Computed values

Calculations on Ag2Pt2B [P4/mbm] with r²SCAN yield a density ρ of 13.37 g cm⁻³, a decomposition energy (negative if stable) of -17 meV atom⁻¹, a cohesive energy (E_coh) of 4.85 eV/atom and a D(EF) of 0.13 per eV per atom.
Calculations on TiSe3 [P21/m] with r2SCAN+rVV10 yield a density ρ of 5.44 g cm⁻³, a decomposition energy (negative if stable) of 11 meV atom⁻¹ and a cohesive energy (E_coh) of 4.22 eV/atom.